Q: What does HSE06@PBE give for Ba$_4$P$_2$FCl (#12)?
A: The computed band gap is 1.78 eV.

Task: estimate the MACE-MPA-0 (machine-learned potential) result for ZrPdSn (#216) (+1.5% biaxial strain in (111), no Poisson relaxation).
Answer: lowest optical phonon at the zone centre (negative if imaginary) 155.2 cm⁻¹